Computed values

| Compound | Space group | Case | Method | Remark | Result |
|---|---|---|---|---|---|
| Zr2WMo3 | R-3m | Nb substituting for W, 1 in 4 | r2SCAN meta-GGA | - | substitution energy 0.10 eV |
| Rh2RuTa | P4/mmm, tetragonal | neutral interstitial hydrogen atom, vs. pure elements, 32 atoms/cell | SevenNet-0 (machine-learned potential) | - | formation energy 0.63 eV |
| Pd4Pt5FeMg4 | Cc, monoclinic | widely separated impurity pair | HISS | doubtful: it includes the strain energy of another functional's geometry | interaction energy of the pair (negative for attraction) 0.277 eV |
| K7NbAs4 | Pmn21 | neutral K vacancy (9-fold site), 24-atom cell | r2SCAN meta-GGA | - | mean outward shift of the defect site's first shell of neighbours -0.333 Å; largest shift of a host atom 2.379 Å |
| SnAgCl3 | R-3, rhombohedral | - | HSE06 hybrid DFT | - | volume 28.5 Å³ per atom |
| (100) Zn3Rh4Sb surface | I4/mmm, tetragonal | 6.5 Å thick film | DFT-LDA | - | work function 4.67 eV |
| (110) SnZnBa2 surface | Fm-3m, cubic | 5.8 Å thick film | DFT (PBEsol) | - | work function 2.54 eV |
| Ag3PSe4 | Pmn21 | Au substituting for P, 1 in 4 | optPBE-vdW | doubtful: it includes the strain energy of another functional's geometry | substitution energy 1.56 eV |
| (001) CuRhCa3 surface | Pmmn, orthorhombic | 12.9 Å thick film | r2SCAN meta-GGA | - | mean distance to the nearest neighbour 2.752 Å; distance between the film's outermost nuclei 11.69 Å; shortest distance between two atoms 2.447 Å |
| InPdPtLa | P-6m2, hexagonal | - | r²SCAN+SOC | - | density of states within about 0.2 eV of the Fermi level 0.469 states/eV per atom |
| (100) Ni5Ge surface | C2/m, monoclinic | 7.4 Å thick film | HSE06 hybrid DFT | doubtful: the run may have ended in a false, metastable or unconverged electronic or spin state | density of states within about 0.2 eV of the Fermi level 0.305 states/eV per atom; spin polarisation near the Fermi level -14.70 %; largest spin moment on one atom 0.900 μB |
| wurtzite MgS | P63mc | (11-20) surface, 18.1 Å film | DFT (PBEsol) | - | surface energy 0.61 J/m² |